With transition-state theory on rev-vdW-DF2//r²SCAN+rVV10, we obtain for bis(acetylacetonato)dicarbonylruthenium adsorbed on a-SiO₂ with a surface OH coverage of 4.1 per nm² (1.45 nm² cell) (remark: not checked against measurements; one patch of a glass that a learned potential made; the slab has a lower form) a Arrhenius activation energy of molecular desorption (250 °C) of 1.12 eV, a log10 of the rate constant of molecular desorption in s⁻¹ (150 °C) of 7.1, a log10 of the rate constant of molecular desorption in s⁻¹ (250 °C) of 9.7, a log10 of the rate constant of molecular desorption in s⁻¹ (350 °C) of 11.4 and a log10 of the rate constant of molecular desorption in s⁻¹ (450 °C) of 12.6.
With transition-state theory on r²SCAN+rVV10, we obtain for (2,4-dimethylpentadienyl)(ethylcyclopentadienyl)ruthenium adsorbed on OH- and NH-terminated β-Si₃N₄(0001) (6.0 OH/nm², 6.0 NH/nm²) (1.50 nm² cell) (remark: not checked against measurements; the slab has a lower form) a Arrhenius activation energy of molecular desorption (250 °C) of 0.88 eV, a log10 of the prefactor of molecular desorption in s⁻¹ (250 °C) of 18.0, a log10 of the rate constant of molecular desorption in s⁻¹ (150 °C) of 7.4, a log10 of the rate constant of molecular desorption in s⁻¹ (250 °C) of 9.5, a log10 of the rate constant of molecular desorption in s⁻¹ (350 °C) of 10.8 and a log10 of the rate constant of molecular desorption in s⁻¹ (450 °C) of 11.8.
With transition-state theory on ωB97M-V//r²SCAN+rVV10, we obtain for butanal adsorbed on amorphous HfO2 with 6.7 OH per nm² (1.19 nm² cell) (remark: not checked against measurements; one patch of a glass that a learned potential made) a Arrhenius activation energy of molecular desorption (250 °C) of 1.17 eV, a log10 of the rate constant of molecular desorption in s⁻¹ (150 °C) of 3.9, a log10 of the rate constant of molecular desorption in s⁻¹ (250 °C) of 6.5, a log10 of the rate constant of molecular desorption in s⁻¹ (350 °C) of 8.3 and a log10 of the rate constant of molecular desorption in s⁻¹ (450 °C) of 9.6.
With transition-state theory on r²SCAN+rVV10, we obtain for MoO2Cl2 adsorbed on a full inhibitor layer of butanethiol (bound by BuSH → C4H9S* + ½ H2; 5.4 per nm²), less one molecule per cell, on clean platinum (111) surface (1.67 nm² cell) (remark: not checked against measurements; it binds more strongly between the inhibitors; rates may be too high at low temperature; the adsorbed precursor is ionized, so this holds only at about one per cell; with estimated vibrations) a Arrhenius activation energy of molecular desorption (400 °C) of 0.93 eV, a log10 of the prefactor of molecular desorption in s⁻¹ (400 °C) of 16.4, a log10 of the rate constant of molecular desorption in s⁻¹ (250 °C) of 7.4, a log10 of the rate constant of molecular desorption in s⁻¹ (400 °C) of 9.5 and a log10 of the rate constant of molecular desorption in s⁻¹ (550 °C) of 10.7.
With transition-state theory on rev-vdW-DF2//r²SCAN+rVV10, we obtain for trimethylaluminium adsorbed on a full inhibitor layer of butanethiol (bound by BuSH → C4H9* + S* + ½ H2; 2.7 per nm²), less one molecule per cell, on bare W(110) (1.48 nm² cell) (remark: not checked against measurements; with estimated vibrations) a Arrhenius activation energy of molecular desorption (250 °C) of 1.61 eV, a log10 of the rate constant of molecular desorption in s⁻¹ (150 °C) of 0.1, a log10 of the rate constant of molecular desorption in s⁻¹ (250 °C) of 3.8 and a log10 of the rate constant of molecular desorption in s⁻¹ (350 °C) of 6.3.
Calculations on HfCl4 adsorbed on a full inhibitor layer of butanethiol (bound by BuSH → C4H9S* + H*; 4.4 per nm²) on clean NiSi(010) facet (space group No. 62 in the Pnma setting, shortest lattice vector b) (1.13 nm² cell) with transition-state theory on rev-vdW-DF2//r²SCAN+rVV10 (remark: not checked against measurements; the slab has a lower form; with estimated vibrations) yield a Arrhenius activation energy of molecular desorption (250 °C) of 0.44 eV, a log10 of the rate constant of molecular desorption in s⁻¹ (150 °C) of 11.3, a log10 of the rate constant of molecular desorption in s⁻¹ (250 °C) of 12.3 and a log10 of the rate constant of molecular desorption in s⁻¹ (350 °C) of 12.9.
Calculations on butanethiol adsorbed on model native oxide of Mo: a-MoO₃, 4.1 OH nm⁻² (1.46 nm² cell) with transition-state theory on HSE06-D3(BJ)//r²SCAN+rVV10 (remark: not checked against measurements; one patch of a glass that a learned potential made) yield a Arrhenius activation energy of molecular desorption (250 °C) of 0.72 eV, a log10 of the rate constant of molecular desorption in s⁻¹ (150 °C) of 9.2, a log10 of the rate constant of molecular desorption in s⁻¹ (250 °C) of 10.8, a log10 of the rate constant of molecular desorption in s⁻¹ (350 °C) of 11.9 and a log10 of the rate constant of molecular desorption in s⁻¹ (450 °C) of 12.7.
With transition-state theory on optB88-vdW//r²SCAN+rVV10, we obtain for tetrakis(ethylmethylamido)hafnium adsorbed on clean copper (111) surface (1.48 nm² cell) (remark: not checked against measurements) a Arrhenius activation energy of molecular desorption (250 °C) of 1.45 eV, a log10 of the rate constant of molecular desorption in s⁻¹ (150 °C) of 4.3, a log10 of the rate constant of molecular desorption in s⁻¹ (250 °C) of 7.7, a log10 of the rate constant of molecular desorption in s⁻¹ (350 °C) of 9.9 and a log10 of the rate constant of molecular desorption in s⁻¹ (450 °C) of 11.5.
Calculations on MoCl5 adsorbed on a full inhibitor layer of (dimethylamino)trimethylsilane (bound by SiMe3(NMe2) → SiC4H12N* + CH3*; 0.9 per nm²) on clean a-Al₂O₃ surface (1.11 nm² cell) with transition-state theory on optB88-vdW//r²SCAN+rVV10 (remark: not checked against measurements; one patch of a glass that a learned potential made; with estimated vibrations) yield a Arrhenius activation energy of molecular desorption (400 °C) of 1.47 eV, a log10 of the rate constant of molecular desorption in s⁻¹ (250 °C) of 3.7, a log10 of the rate constant of molecular desorption in s⁻¹ (400 °C) of 6.9 and a log10 of the rate constant of molecular desorption in s⁻¹ (550 °C) of 8.9.
With transition-state theory on r²SCAN+rVV10, we obtain for MoO2Cl2 adsorbed on a full inhibitor layer of trimethylamine (bound by NMe3 → C3H8N* + ½ H2; 3.3 per nm²) on clean molybdenum (110) surface (1.54 nm² cell) (remark: not checked against measurements; with estimated vibrations) a Arrhenius activation energy of molecular desorption (400 °C) of 4.70 eV, a log10 of the prefactor of molecular desorption in s⁻¹ (400 °C) of 18.2, a log10 of the rate constant of molecular desorption in s⁻¹ (250 °C) of -27.2, a log10 of the rate constant of molecular desorption in s⁻¹ (400 °C) of -17.0 and a log10 of the rate constant of molecular desorption in s⁻¹ (550 °C) of -10.6.
Calculations on RuO4 adsorbed on O-precovered Ru(0001) (θ = 0.25 ML, hcp hollows, 2×2 structure) (1.01 nm² cell) with transition-state theory on r²SCAN+rVV10 (remark: not checked against measurements; a lower, reacted state exists) yield a Arrhenius activation energy of molecular desorption (250 °C) of 3.71 eV, a log10 of the prefactor of molecular desorption in s⁻¹ (250 °C) of 17.1, a log10 of the rate constant of molecular desorption in s⁻¹ (150 °C) of -27.2, a log10 of the rate constant of molecular desorption in s⁻¹ (250 °C) of -18.7, a log10 of the rate constant of molecular desorption in s⁻¹ (350 °C) of -13.0 and a log10 of the rate constant of molecular desorption in s⁻¹ (450 °C) of -8.9.
With transition-state theory on optB88-vdW//r²SCAN+rVV10, we obtain for MoO2Cl2 adsorbed on a full inhibitor layer of ethanethiol (bound by EtSH → C2H5S* + ½ H2; 5.0 per nm²), less one molecule per cell, on bare TiN(100) (1.78 nm² cell) (remark: not checked against measurements; its electronic state is in doubt; the inhibitors move aside, over an unknown barrier; with estimated vibrations) a Arrhenius activation energy of molecular desorption (400 °C) of 2.68 eV, a log10 of the rate constant of molecular desorption in s⁻¹ (250 °C) of -6.7, a log10 of the rate constant of molecular desorption in s⁻¹ (400 °C) of -1.0 and a log10 of the rate constant of molecular desorption in s⁻¹ (550 °C) of 2.7.
Calculations on (ethylcyclopentadienyl)(pyrrolyl)ruthenium adsorbed on AlN(0001), with NH2 on three in four of the top Al atoms and NH3 on the rest (1.00 nm² cell) with transition-state theory on r²SCAN+rVV10 (remark: not checked against measurements; the polar slab has an unscreened field) yield a Arrhenius activation energy of molecular desorption (250 °C) of 0.69 eV, a log10 of the prefactor of molecular desorption in s⁻¹ (250 °C) of 17.8, a log10 of the rate constant of molecular desorption in s⁻¹ (150 °C) of 9.5, a log10 of the rate constant of molecular desorption in s⁻¹ (250 °C) of 11.1, a log10 of the rate constant of molecular desorption in s⁻¹ (350 °C) of 12.2 and a log10 of the rate constant of molecular desorption in s⁻¹ (450 °C) of 12.9.
Calculations on H2 adsorbed on clean TiSi₂(001) with the C54 structure (1.57 nm² cell) with transition-state theory on optB88-vdW//r²SCAN+rVV10 (remark: not checked against measurements; the slab has a lower form) yield a Arrhenius activation energy of molecular desorption (250 °C) of 0.27 eV, a log10 of the rate constant of molecular desorption in s⁻¹ (150 °C) of 11.5, a log10 of the rate constant of molecular desorption in s⁻¹ (250 °C) of 12.1, a log10 of the rate constant of molecular desorption in s⁻¹ (350 °C) of 12.5 and a log10 of the rate constant of molecular desorption in s⁻¹ (450 °C) of 12.8.
Calculations on bis(ethylcyclopentadienyl)ruthenium adsorbed on a full inhibitor layer of butanethiol (bound by BuSH + OH* → C4H9S* + H2O; 5.2 per nm²) on a-InGaZnO₄ with a surface OH coverage of 6.9 per nm² (1.16 nm² cell) with transition-state theory on optB88-vdW//r²SCAN+rVV10 (remark: not checked against measurements; one patch of a glass that a learned potential made; the slab has a lower form; with estimated vibrations) yield a Arrhenius activation energy of molecular desorption (250 °C) of 0.86 eV, a log10 of the rate constant of molecular desorption in s⁻¹ (150 °C) of 7.9, a log10 of the rate constant of molecular desorption in s⁻¹ (250 °C) of 9.9 and a log10 of the rate constant of molecular desorption in s⁻¹ (350 °C) of 11.2.
With transition-state theory on HSE06-D3(BJ)//r²SCAN+rVV10, we obtain for MoO2Cl2 adsorbed on a full inhibitor layer of ethanol (bound by EtOH + OH* → C2H5O* + H2O; 4.1 per nm²) on amorphous TiO2 with 4.1 OH per nm² (1.46 nm² cell) (remark: not checked against measurements; one patch of a glass that a learned potential made; with estimated vibrations) a Arrhenius activation energy of molecular desorption (400 °C) of 1.07 eV, a log10 of the rate constant of molecular desorption in s⁻¹ (250 °C) of 7.5, a log10 of the rate constant of molecular desorption in s⁻¹ (400 °C) of 9.9 and a log10 of the rate constant of molecular desorption in s⁻¹ (550 °C) of 11.3.
Calculations on tetrakis(dimethylamido)hafnium adsorbed on a full inhibitor layer of aniline (bound by aniline + OH* → C6H6N* + H2O; 2.3 per nm²), less one molecule per cell, on hydroxylated m-ZrO₂(1̄11) with 4.5 bridging OH/nm² (1.33 nm² cell) with transition-state theory on optB88-vdW//r²SCAN+rVV10 (remark: not checked against measurements; with estimated vibrations) yield a Arrhenius activation energy of molecular desorption (250 °C) of 1.22 eV, a log10 of the rate constant of molecular desorption in s⁻¹ (150 °C) of 4.5, a log10 of the rate constant of molecular desorption in s⁻¹ (250 °C) of 7.3 and a log10 of the rate constant of molecular desorption in s⁻¹ (350 °C) of 9.2.
With transition-state theory on rev-vdW-DF2//r²SCAN+rVV10, we obtain for HfCl4 adsorbed on θ-TaN(0001), with a full layer of NH in the places of the next N (0.89 nm² cell) (remark: not checked against measurements; its electronic state is in doubt) a Arrhenius activation energy of molecular desorption (250 °C) of 1.06 eV, a log10 of the rate constant of molecular desorption in s⁻¹ (150 °C) of 4.9, a log10 of the rate constant of molecular desorption in s⁻¹ (250 °C) of 7.4, a log10 of the rate constant of molecular desorption in s⁻¹ (350 °C) of 9.0 and a log10 of the rate constant of molecular desorption in s⁻¹ (450 °C) of 10.1.
Calculations on MoO2Cl2 adsorbed on a full inhibitor layer of ethanol (bound by EtOH → C2H5O* + ½ H2; 5.4 per nm²), less one molecule per cell, on clean cobalt (0001) surface (1.47 nm² cell) with transition-state theory on rev-vdW-DF2//r²SCAN+rVV10 (remark: not checked against measurements; the reference layer relaxed to a lower form; with estimated vibrations) yield a Arrhenius activation energy of molecular desorption (400 °C) of 1.78 eV, a log10 of the rate constant of molecular desorption in s⁻¹ (250 °C) of 0.0, a log10 of the rate constant of molecular desorption in s⁻¹ (400 °C) of 3.9 and a log10 of the rate constant of molecular desorption in s⁻¹ (550 °C) of 6.3.
With transition-state theory on r²SCAN+rVV10, we obtain for bis(acetylacetonato)dicarbonylruthenium adsorbed on Cu2O(100) with 5.6 bridging OH per nm² (a model of copper's native oxide) (1.43 nm² cell) (remark: not checked against measurements) a Arrhenius activation energy of molecular desorption (250 °C) of 1.03 eV, a log10 of the prefactor of molecular desorption in s⁻¹ (250 °C) of 19.2, a log10 of the rate constant of molecular desorption in s⁻¹ (150 °C) of 6.9, a log10 of the rate constant of molecular desorption in s⁻¹ (250 °C) of 9.2, a log10 of the rate constant of molecular desorption in s⁻¹ (350 °C) of 10.8 and a log10 of the rate constant of molecular desorption in s⁻¹ (450 °C) of 12.0.
With transition-state theory on r²SCAN+rVV10, we obtain for bis(acetylacetonato)dicarbonylruthenium adsorbed on amorphous WO₃ with an OH density of 4.1 nm⁻², as a model of native W oxide (1.46 nm² cell) (remark: not checked against measurements; one patch of a glass that a learned potential made) a Arrhenius activation energy of molecular desorption (250 °C) of 1.17 eV, a log10 of the prefactor of molecular desorption in s⁻¹ (250 °C) of 20.3, a log10 of the rate constant of molecular desorption in s⁻¹ (150 °C) of 6.4, a log10 of the rate constant of molecular desorption in s⁻¹ (250 °C) of 9.1, a log10 of the rate constant of molecular desorption in s⁻¹ (350 °C) of 10.9 and a log10 of the rate constant of molecular desorption in s⁻¹ (450 °C) of 12.2.